Q: What does LDA give for the (11-20) facet of rhombohedral lutetium scandium oxide LuScO2 (R-3m, #166) (8.6 Å thick) (remark: doubtful: it includes the strain energy of another functional's geometry)?
A: The surface energy γ is 1.29 J/m².

Task: estimate the HSEsol result for the (001) facet of monoclinic intermetallic Pd2Au2AgCu2 (C2/m, #12) (5.9 Å thick) (remark: doubtful: it includes the strain energy of another functional's geometry).
Answer: surface energy γ 1.50 J/m²